Simulation summary

iridium (Fm-3m), free-standing 1.52 nm diameter [111] nanowire, 85-atom repeat unit / PBEsol on rescaled r2SCAN geometries (remark: this method missed its lab check on elements' work functions) / work function 5.00 eV